DFT results

r2SCAN+rVV10 run on CuAlP₂Se₆ in R3, No. 146 finished: elastic stiffness C15 = 2.1 GPa